r2SCAN gives an O atom (bonded to 1 In and 3 Zn; 3.25 Å from the defect) at an O vacancy with two H 4.3 Å away (charge 0; as two H on metals; the missing O was bonded to 4 In; the metals nearest to the vacant site are In at 2.2 Å, In at 2.7 Å, In at 2.7 Å, In at 2.9 Å and Zn at 3.0 Å) in amorphous indium zinc oxide with an atomic In:Zn ratio of 1:2 (remark: such values missed their lab check; a learned potential made the glass; includes a lasting rearrangement of the glass) a ¹⁷O QCC (C_Q) of -2.59 MHz and an EFG tensor asymmetry of 0.49.